Computed values

Compound	Case	Method	Remark	Energy of the same dissociation from the separated reactants to its lowest product found, which may be bonded otherwise than in the equation [eV]
fluorinated C-type Y2O3(111), 9.3 F per nm²	etch step *YF3 + HF(g) → *YF3-F + H (on 1 O), where F is shared with Y (HF splitting its H-F bond), in-plane cell area of 1.94 nm²	rev-vdW-DF2//r2SCAN+rVV10	not checked against measurements; an adsorbed atom ends beneath the surface; the surface has many forms, and lower ones may exist	-0.56
amorphous Al2O3 with 7.2 F per nm²	etch step HF(g) → F (on 1 Al) + H (on 1 O), with the surface's O-Al and O-Al parted (HF splitting its H-F bond, starting over Al and O), 1.11 nm² cell	rev-vdW-DF2//r2SCAN+rVV10	not checked against measurements; one patch of a glass that a learned potential made; other bonds change too; the surface is metastable, as it has a lower form	-1.85